Computed values

Calculations on Fe$_8$SnSe$_{18}$ in No. 15 with DFT-PBEsol yield a density of 7.24 g/cm³. With DFT-r2SCAN, we obtain for AuAl in No. 62 a density of 10.77 g/cm³, an energy above competing phases of 4 meV/atom, a cohesive energy of 3.91 eV/atom and a states at Fermi level of 0.22 per eV per atom. Experimentally, AuAl (distorted MnP (B31) type, P21/m) has a density of 11 g/cm³ (X-ray density, Guinier X-ray diffraction).